Relaxed structures from a DFT study of the aqueous oxidation of the Si-Ge bond of SiH(OH)2-GeH3 (a cluster model of SiGe) by H2O2 with HCl; 3 further explicit waters, its parts already together, multistep oxidation

They can include metastable forms and fragments. Learned potentials proposed many of the starting structures.

The reactants' complex (1 Cl, 1 Ge, 15 H, 7 O and 1 Si atoms, singlet), relaxed in B3LYP-D4 in a continuum of water:
25
pbc="F F F"
O -0.914 1.292 0.156
Si 0.663 1.796 0.08
O 1.645 0.617 -0.561
Ge 1.413 2.411 2.265
O -2.471 -1.411 -0.779
O -2.713 -0.111 -1.35
Cl 1.362 -2.034 1.051
O -0.176 -2.322 -1.529
O 0.931 -0.538 -2.928
O -1.5 -0.855 1.674
H -1.149 0.643 0.867
H 0.693 2.893 -0.909
H 1.308 -0.015 -2.178
H 2.896 2.836 2.245
H 1.266 1.223 3.239
H 0.582 3.588 2.818
H 1.71 -0.22 -0.036
H 0.276 -1.626 -2.166
H -1.843 -0.934 2.577
H -1.104 -1.968 -1.288
H 0.354 -2.3 -0.669
H 1.691 -0.852 -3.444
H -2.32 -1.246 0.193
H -1.974 0.446 -0.989
H -0.627 -1.314 1.661

The products' complex (1 Cl, 1 Ge, 15 H, 7 O and 1 Si atoms, singlet), relaxed in B3LYP-D4 in a continuum of water:
25
pbc="F F F"
O -1.804 -1.236 0.613
Si -1.65 0.351 0.255
O -1.032 0.573 -1.255
Ge -0.075 2.815 1.521
O 1.308 -0.558 2.33
O -0.627 1.075 1.307
Cl 0.041 -3.312 -0.81
O -1.197 -1.412 -3.014
O 2.11 -1.301 0.035
O 1.682 0.747 -1.403
H -1.196 -1.904 0.212
H -2.989 0.954 0.375
H 0.692 0.791 -1.382
H 1.259 2.922 0.772
H -1.175 3.693 0.912
H 0.07 2.976 3.037
H 0.542 0.011 2.068
H 1.451 -1.996 -0.283
H -0.833 -2.118 -2.431
H -2.091 -1.711 -3.242
H 0.93 -1.287 2.847
H 1.814 -1.039 0.996
H -1.187 -0.126 -1.954
H 1.974 -0.457 -0.559
H 1.982 1.55 -0.947

An intermediate (1 Cl, 1 Ge, 15 H, 7 O and 1 Si atoms, singlet), relaxed in B3LYP-D4 in a continuum of water:
25
pbc="F F F"
O 0.386 1.594 0.351
Si 1.361 0.352 -0.107
O 1.425 1.02 -1.858
Ge 0.444 -1.794 -0.664
O 2.128 0.519 2.72
O 1.488 -0.396 1.813
Cl -2.382 1.151 1.655
O -2.657 0.219 -1.342
O -0.639 -0.97 3.044
O -0.814 1.334 -2.955
H -1.299 -0.346 2.643
H 2.809 0.549 0.049
H 0.505 1.167 -2.344
H -0.149 -1.767 -2.086
H 1.562 -2.857 -0.628
H -0.659 -2.23 0.32
H 2.877 -0.016 3.043
H -2.529 -0.742 -1.342
H -0.449 1.424 0.85
H -2.576 0.484 -0.396
H 2.044 0.606 -2.484
H -0.942 -1.857 2.791
H 0.61 -0.663 2.316
H -1.036 2.275 -3.038
H -1.507 0.945 -2.35

An intermediate (1 Cl, 1 Ge, 15 H, 7 O and 1 Si atoms, singlet), relaxed in B3LYP-D4 in a continuum of water:
25
pbc="F F F"
O -0.457 -0.613 1.185
Si -1.248 0.732 0.501
O 0.071 0.602 -0.977
Ge -0.376 2.93 0.914
O -3.315 -0.167 1.934
O -2.403 0.973 1.811
Cl 3.566 -2.191 0.15
O 0.648 -2.52 -0.075
O -0.076 -1.715 -2.459
O 2.623 0.732 -0.392
H 0.216 -1.755 0.472
H -2.24 0.39 -0.541
H 1.055 0.64 -0.746
H -0.976 3.613 2.16
H 1.157 2.879 1.106
H -0.647 3.851 -0.297
H -4.137 0.192 1.556
H 0.555 -1.808 -3.192
H 1.666 -2.425 0.004
H 0.399 -2.333 -1.035
H -0.797 -0.883 2.054
H -0.927 -2.037 -2.8
H -0.044 -0.169 -1.585
H 2.711 1.248 0.425
H 2.975 -0.166 -0.173
